Simulation summary

Formula, Symmetry, Case, Method, Remark, Result
the reaction Ru(PhEt)(chd)* → Ru(chd)* + PhEt* on Ru(0001) precovered with 10.1 H per nm², -, "1.59 nm² cell, PhEt: ethylbenzene, chd: 1,3-cyclohexadiene", harmonic transition-state theory on optB88-vdW//rev-vdW-DF2, "the same calculation in rev-vdW-DF2 missed its lab check on clean surfaces' barriers; the search may have missed a lower arrangement of the layer; the path may rise further; any barrier to entering the layer is left out; only an estimate, as no saddle converged; may be too fast, as any rise to the separated fragments isn't counted", "base-10 logarithm of the reaction probability per incident gas molecule at 300 °C, if not blocked by the layer -2.8"
Be-doped zincblende Al0.67Sc0.33N (6.25% cation substitution) with charge-compensating vacancies on 2.08% of the N sites, -, "stress-free, one quasi-random Al29Sc16Be3N47 cell", r2SCAN+rVV10, -, Al effective coordination number 4.0; mean bond length at Al sites 1.908 angstrom; Sc effective coordination number 3.9; mean bond length at Sc sites 2.064 angstrom; Be effective coordination number 3.3; mean bond length at Be sites 1.750 angstrom
vacuum-separated HfO2 (100) slab containing 6 cation planes and constructed from the non-centrosymmetric orthorhombic structure (space group Pca2_1), -, "polar axis c, 1×2 cell, bare", one-shot HSE06 on r2SCAN+rVV10 orbitals and geometries, not checked against measurements; the k-mesh can miss a band edge, average ionization potential of the two surfaces 8.43 eV; electron affinity averaged over both surfaces 2.91 eV; calculated energy gap (counting any surface states) 5.53 eV
3C-SiC, F-43m, rhodium substituting for carbon, r2SCAN with HSE06 band edges, -, most positive stable charge 1 e; lowest charge state that is stable 0.00 e
Cu_2 cluster adsorbed on Co(0001), -, lowest flat-lying form, RPBE, -, "shortest intracluster Cu–Cu distance 2.53 angstrom; shortest distance to a surface Co atom 2.44 angstrom; sum of the Bader charges of the cluster atoms -0.03 e; net spin magnetization of the cluster by Hirshfeld partitioning 0.2 μB; E_adh, frozen free-cluster reference (positive = bound) 3.37 eV"
the 180° domain wall on (010) in polar orthorhombic (Pca21) ZrO2, -, "with the tetragonal pattern reversed and the polar layers in register, which is locally Pbca, strained across the polar axis by +1.5% along a and 0% along b", r2SCAN+rVV10, not checked against measurements, "DW energy -6.4 mJ/m²; domain-wall migration barrier for a one-step shift of the whole wall, with O staying in its cation tetrahedron 561.9 mJ/m²; intrinsic coercive field for rigid wall motion at 0 K, with O atoms staying within their cation tetrahedra 31 MV/cm; ΔP across the wall (O staying in its cation tetrahedron) 101.4 μC/cm²; expansion normal to the domain wall -4 pm"
pristine (111) facet of Cu, -, "ordered monolayer of the sulfonic acid C6H6O3S (R-SO3H → RSO3* + ½ H2, R = phenyl), 3.64 molecules per nm², 1 per cell", optB88-vdW on rev-vdW-DF2 geometries, not checked against measurements, "ΔE_rxn per molecule (vs uncoated surface + gas, negative if favourable) -1.39 eV"
pristine iridium (111) substrate, -, "Co atom (bonded to 5 C, and to 3 Ir of the surface) of intact adsorbed CoCp2, coverage 0.98 per nm²", RPBE ΔSCF on r2SCAN+rVV10 geometries, "its lab check passed, but had no case like this; partly dissociated, with a bond stretched by over 18%; its calibration, in a metal, may not carry over; less sure for a transition metal in a compound", "binding energy of the Co 2p3/2 photoemission line (zero at the Fermi level, calibrated using one measured line) 778.56 eV"
surface reaction CH2CHCH2_ads → CH2CHCH_ads + H_ads on single-crystal Ni(111), -, -, rev-vdW-DF2, -, carbon-hydrogen distance in the activated complex (bond being broken) 1.75 angstrom; magnitude of the TS imaginary frequency with the slab atoms held fixed 769 cm^-1; net adsorbate charge at the transition state from Bader analysis -0.51 e; zero-point energy contribution to the forward activation barrier -0.14 eV
polar orthorhombic Hf0.5Zr0.5O2 (space group 29) with cation-site Al at 12.5% and compensating O vacancies on 3.12% of the O sublattice, -, "stress-free, one quasi-random Hf14Zr14Al4O62 cell", r2SCAN+rVV10, the polar phase is strongly distorted; a more distorted form of the stress-free polar phase is lower, "Z*(Al), mean 3.32 e; Z*(Hf), mean 5.15 e; Z*(Zr), mean 5.24 e; Z*(O), mean -2.56 e"
GaAl7N8, Cm, "interstitial Mo, an ordered alloy", DD-RSH-CAM, a lower state may be missing; this method missed its lab check on levels, 300 K emission peak width (FWHM) for capture of a VBM hole by the +1 charge state 0.58 eV
"Si nitride Si-N bond cleavage by OH⁻ (SiF3-NHSiH3 cluster, aqueous phase)", -, "3 further explicit waters, etchant at 1 mol/L, associative path", PBE0-D3(BJ)/SMD//B3LYP-D4, "this method missed its lab check; in ωB97M-V/SMD it lies below a neighboring minimum, so is no barrier from that side", Gibbs free energy change at 25 °C from the isolated reactants to the third transition state (transfer of hydrogen) -22.9 kJ/mol